Calculations on the Nb-Co-Pt compound NbCoPt$_{2}$ (No. 59) with r²SCAN yield a magnetic moment of 0.00 μB/atom.
Calculations on SrEu(OH)$_{2}$Br$_{2}$ (No. 8) with r²SCAN yield a magnetic moment of 0.88 μB/atom.
Calculations on lithium cerium telluride (Li$_{3}$CeTe$_{3}$) (No. 148) with r²SCAN+rVV10 yield a magnetic moment of 0.00 μB/atom.
With r²SCAN, we obtain for magnesium manganese sulfide (MgMn$_{5}$S$_{8}$) (No. 119) a magnetic moment of 0.34 μB/atom.
Calculations on CeSeBr (P21/c) with r²SCAN+rVV10 yield a magnetic moment of 0.33 μB/atom.
Calculations on Cr2MnRuN (Amm2) with r²SCAN yield a magnetic moment of 0.00 μB/atom.
Calculations on V2FePt8 (C2/m) with r²SCAN yield a magnetic moment of 0.16 μB/atom.
Calculations on Eu(TeO3)I (P21/c) with r²SCAN+rVV10 yield a magnetic moment of 1.00 μB/atom.